Calculated properties

At the DFT (r2SCAN) level, the (110) surface of Ti2FePt (P4/mmm) (8.1 Å film) shows a work function of 4.31 eV. At the HSE06+D3(BJ) level, a 2D sheet of Nb<sub>2</sub>PdS<sub>4</sub>Se<sub>2</sub> (C2/m, No. 12) (1 layer) shows a density of states within about 0.2 eV of the Fermi level of 0.140 states/eV per atom. At the WC level, AgPt<sub>2</sub>Mg<sub>6</sub> (P-3m1, No. 164) shows a density of states within about 0.2 eV of the Fermi level of 0.350 states/eV per atom. According to DFT-PBEsol, a neutral Au-site vacancy (site 2 of 4) in Au<sub>8</sub>Ca<sub>3</sub>Si<sub>3</sub> (P-1, No. 2) (28-atom cell) has a density of states within about 0.4 eV of the Fermi level of 0.388 states/eV per atom. According to HISS+SOC, the SnZrO<sub>4</sub> (100) surface (I-4m2, No. 119) (9.9 Å film) has an ionization potential of 8.09 eV. According to MACE-MPA-0 (machine-learned potential), the Bi<sub>2</sub>AsSe (11-20) surface (R-3m, No. 166) (10.2 Å film) has a surface energy of 0.28 J/m². At the r2SCAN+D3(BJ) level, a neutral Se antisite on the Mo site (site 1 of 3) in Mo<sub>3</sub>NbS<sub>4</sub>Se<sub>4</sub> (Pmm2, No. 25) (24-atom cell, from the pure elements) shows a formation energy of 5.69 eV. According to DFT-PBEsol, a Cu-for-Co substitution in Al<sub>5</sub>CoIr<sub>4</sub> (P4/mmm, No. 123) (1 in 4) has a density of states within about 0.4 eV of the Fermi level of 0.292 states/eV per atom, a net spin moment of the cell of 0.000 μB and a largest spin moment on one atom of 0.000 μB.